Calculated properties

Ho₂Ge₂O₇ pyrogermanate by r²SCAN => strongest infrared line 680 cm-1, strongest infrared line's intensity 1664 km/mol, total infrared intensity 7554 km/mol, highest polar longitudinal frequency 901 cm-1
monoclinic CrMgLa₂O₆ (space group C2/m, monoclinic) by r²SCAN+U and HSE06 => strongest infrared line 347 cm-1, strongest infrared line's intensity 1345 km/mol, total infrared intensity 10620 km/mol, highest polar longitudinal frequency 740 cm-1
monoclinic CoMgBaF₆ (space group C2/c, monoclinic) by r²SCAN+U and HSE06 => strongest infrared line 375 cm-1, strongest infrared line's intensity 394 km/mol, total infrared intensity 2085 km/mol, highest polar longitudinal frequency 529 cm-1
trigonal ZnS (space group P3m1, trigonal) by r²SCAN => strongest infrared line 273 cm-1, strongest infrared line's intensity 345 km/mol, total infrared intensity 535 km/mol, highest polar longitudinal frequency 343 cm-1; vs observed: ZnS (β, F-43m): zone-centre LO phonon = 352 cm⁻¹
GeAsSe (space group Pnna) by r²SCAN+rVV10 and r²SCAN => strongest infrared line 247 cm-1, strongest infrared line's intensity 80.7 km/mol, total infrared intensity 286 km/mol, highest polar longitudinal frequency 323 cm-1
half-Heusler ZrNiGe (space group F-43m) by r²SCAN => strongest infrared line 249 cm-1, strongest infrared line's intensity 840 km/mol, total infrared intensity 895 km/mol, highest polar longitudinal frequency 279 cm-1
beta-Na₂S₂ (space group P6₃/mmc, hexagonal) by r²SCAN => strongest infrared line 231 cm-1, strongest infrared line's intensity 236 km/mol, total infrared intensity 494 km/mol, highest polar longitudinal frequency 280 cm-1
orthorhombic SnO (space group Pmn2₁, orthorhombic) by r²SCAN+rVV10 and r²SCAN => strongest infrared line 353 cm-1, strongest infrared line's intensity 603 km/mol, total infrared intensity 1693 km/mol, highest polar longitudinal frequency 629 cm-1
rhombohedral Ca3SiO5 (space group R3m) by r²SCAN => strongest infrared line 919 cm-1, strongest infrared line's intensity 1206 km/mol, total infrared intensity 5943 km/mol, highest polar longitudinal frequency 1038 cm-1
triclinic BiLaSrBaO₆ (space group P-1, triclinic) by r²SCAN => strongest infrared line 510 cm-1, strongest infrared line's intensity 981 km/mol, total infrared intensity 8257 km/mol, highest polar longitudinal frequency 617 cm-1
trigonal CaBr₂·6H₂O (space group P321, trigonal) by r²SCAN+rVV10 and r²SCAN => strongest infrared line 3526 cm-1, strongest infrared line's intensity 4845 km/mol, total infrared intensity 17296 km/mol, highest polar longitudinal frequency 3654 cm-1
orthorhombic InZnON (space group Pmc2₁, orthorhombic) by r²SCAN => strongest infrared line 386 cm-1, strongest infrared line's intensity 655 km/mol, total infrared intensity 2904 km/mol, highest polar longitudinal frequency 667 cm-1
BiHP4O12 (space group P-1) by r²SCAN => strongest infrared line 1021 cm-1, strongest infrared line's intensity 2039 km/mol, total infrared intensity 17185 km/mol, highest polar longitudinal frequency 3340 cm-1
PtS2 (space group P63mc) by r²SCAN+rVV10 and r²SCAN => strongest infrared line 315 cm-1, strongest infrared line's intensity 305 km/mol, total infrared intensity 336 km/mol, highest polar longitudinal frequency 346 cm-1
orthorhombic AuK₂CsO₂ (space group Pnma, orthorhombic) by r²SCAN => strongest infrared line 549 cm-1, strongest infrared line's intensity 659 km/mol, total infrared intensity 1975 km/mol, highest polar longitudinal frequency 612 cm-1
stibnite (Sb₂S₃) by r²SCAN+rVV10 and r²SCAN => strongest infrared line 111 cm-1, strongest infrared line's intensity 1521 km/mol, total infrared intensity 3951 km/mol, highest polar longitudinal frequency 345 cm-1